Computed values

LiInHfZrS<sub>6</sub> (space group C2/c) by HSE06 => calculated band gap 2.06 eV
BaAl<sub>2</sub>As<sub>2</sub> (space group P6<sub>3</sub>/mmc) by HSE06 => calculated band gap 0.23 eV